Q: What does SCAN+rVV10 give for ZrTiVN3 in P3m1 (-4.5% biaxial strain in the (11-20) plane)?
A: The N(E) within ~0.2 eV of EF is 0.544 states/eV per atom.

Task: estimate the HSE06 result for NbGe2 in I4/mmm (+1.5% biaxial strain in the (001) plane, other dimensions held).
Answer: N(E) within ~0.2 eV of EF 0.264 states/eV per atom, average vF 8.261 10⁵ m/s, total energy per atom referenced to zero strain 8.280 meV/atom and avg. in-plane stress (+ = tension) 5.467 GPa

Q: What does BLYP give for Fe3MnNiPt in No. 6?
A: The N(E) within ~0.2 eV of EF is 1.222 states/eV per atom, the spin polarization near the Fermi level is 13.52 % and the maximum spin magnetic moment on a single atom is 2.557 μB.

Q: What does LAK give for CrSO6 in P4/mmm?
A: The N(E) within ~0.2 eV of EF is 0.294 states/eV per atom, the spin polarization near the Fermi level is 1.48 % and the maximum spin magnetic moment on a single atom is 1.564 μB.

Task: estimate the r2SCAN+SOC result for AsScZr2 in No. 63.
Answer: N(E) within ~0.2 eV of EF 0.934 states/eV per atom

Task: estimate the SCAN+rVV10 result for Ir6ScV in No. 123.
Answer: N(E) within ~0.2 eV of EF 0.706 states/eV per atom

Q: What does LDA give for Al2CdHfO6 in No. 187 (in the unit cell of CdGa2HfO6)?
A: The N(E) within ~0.2 eV of EF is 0.097 states/eV per atom.

Q: What does r²SCAN give for NbPd in No. 123 (remark: doubtful: two programs disagree under PBEsol)?
A: The N(E) within ~0.2 eV of EF is 0.750 states/eV per atom and the average vF is 5.353 10⁵ m/s.

Task: estimate the vdW-DF3-opt2 result for B2Pd2Sr in No. 70.
Answer: N(E) within ~0.2 eV of EF 0.448 states/eV per atom

Q: What does AM05 give for Cl6In2RbTi in No. 146 (under biaxial strain of +1.5% in the (0001) plane, other dimensions fixed)?
A: The N(E) within ~0.2 eV of EF is 0.706 states/eV per atom, the spin polarization near the Fermi level is 100 % and the maximum spin magnetic moment on a single atom is 0.956 μB.

Task: estimate the TM result for CuSi2V5 in No. 115.
Answer: N(E) within ~0.2 eV of EF 0.837 states/eV per atom

Task: estimate the GGA-PBEsol result for Y2ZnIn in Amm2.
Answer: N(E) within ~0.2 eV of EF 1.001 states/eV per atom, average vF 2.729 10⁵ m/s and relative energy E_rel (reference: P4/mmm structure) 60.40 meV/atom

Task: estimate the LAK result for In2Sn5 in R-3m (remark: doubtful).
Answer: N(E) within ~0.2 eV of EF 0.424 states/eV per atom

Q: What does GGA-PBEsol give for Fe2Pt5Ni2Si in P4/mmm (remark: doubtful)?
A: The N(E) within ~0.2 eV of EF is 1.743 states/eV per atom and the spin polarization near the Fermi level is -11.50 %.

Task: estimate the r2SCAN+rVV10 result for CrMg3 in No. 139.
Answer: N(E) within ~0.2 eV of EF 0.438 states/eV per atom, spin polarization near the Fermi level -7.49 % and maximum spin magnetic moment on a single atom 4.221 μB

Task: estimate the LDA result for AsCu3S2Se2 in No. 42 (under biaxial strain of +2.4% in the (100) plane, other dimensions fixed).
Answer: N(E) within ~0.2 eV of EF 0.349 states/eV per atom

Task: estimate the GGA-PBEsol result for GeHf2Pt in No. 11 ((001) plane strained biaxially by +0.5%).
Answer: N(E) within ~0.2 eV of EF 0.649 states/eV per atom, total energy per atom referenced to zero strain 0.644 meV/atom and avg. in-plane stress (+ = tension) 0.980 GPa

Q: What does r²SCAN give for IrMoO5 in Amm2 (at 8 GPa)?
A: The N(E) within ~0.2 eV of EF is 0.234 states/eV per atom.

Q: What does GGA-PBEsol give for CdGeNSr2 in No. 11 (under biaxial strain of -3% in the (001) plane, other dimensions fixed)?
A: The N(E) within ~0.2 eV of EF is 0.411 states/eV per atom and the avg. in-plane stress (+ = tension) is -4.186 GPa.

Task: estimate the GGA-PBEsol result for IrNiRu4Ta2 in No. 123.
Answer: N(E) within ~0.2 eV of EF 0.989 states/eV per atom

Q: What does PBEsol+D3 give for Ba2AgAu4Sb3 in P-4m2?
A: The N(E) within ~0.2 eV of EF is 0.284 states/eV per atom.

Task: estimate the LDA (VWN) result for Ga5IrNb in No. 123.
Answer: N(E) within ~0.2 eV of EF 0.487 states/eV per atom

Q: What does TM give for Cu3Si in No. 225 (in the unit cell of Fe3Si)?
A: The N(E) within ~0.2 eV of EF is 0.208 states/eV per atom and the average vF is 11.29 10⁵ m/s.

Task: estimate the r²SCAN result for Al3Ru in No. 194 ((11-20) plane strained biaxially by -2%).
Answer: N(E) within ~0.2 eV of EF 0.259 states/eV per atom and avg. in-plane stress (+ = tension) -6.645 GPa

Q: What does r2SCAN+SOC give for Ge5Nb2SiTa in No. 5 ((001) plane strained biaxially by +1.2%)?
A: The N(E) within ~0.2 eV of EF is 0.354 states/eV per atom.

Task: estimate the GAM result for CIn5N4 in No. 87 (under biaxial strain of +2.25% in the (110) plane, other dimensions fixed).
Answer: N(E) within ~0.2 eV of EF 0.536 states/eV per atom

Task: estimate the r²SCAN result for Ag2AlLiSc4 in No. 166.
Answer: N(E) within ~0.2 eV of EF 0.856 states/eV per atom, Hill-averaged shear modulus GH 33.79 GPa, polycrystalline Young's modulus (Hill) 87.54 GPa, elastic stiffness c11 131.0 GPa, elastic stiffness c12 49.70 GPa and elastic stiffness c13 36.10 GPa

Task: estimate the HSE06 result for RuSi in No. 194 (remark: doubtful: the k-mesh, or the interpolation on it, may be too coarse).
Answer: N(E) within ~0.2 eV of EF 0.184 states/eV per atom

Task: estimate the SG4 result for Au5W in No. 189.
Answer: N(E) within ~0.2 eV of EF 0.572 states/eV per atom

Task: estimate the r²SCAN result for Br6NaRh in No. 148 (remark: doubtful: the cells may be in different spin or electronic states, so their differences needn't come from the stated change).
Answer: N(E) within ~0.2 eV of EF 0.922 states/eV per atom

Q: What does BLYP give for ordered In0.8Ga0.2P in No. 166 (remark: doubtful)?
A: The N(E) within ~0.2 eV of EF is 0.504 states/eV per atom.

Task: estimate the LDA result for γ-AlTi in No. 123 (ε_[110] = +2.25%, uniaxial).
Answer: N(E) within ~0.2 eV of EF 0.920 states/eV per atom, average vF 3.630 10⁵ m/s, total energy per atom referenced to zero strain 2.660 meV/atom and tension-positive uniaxial stress 2.748 GPa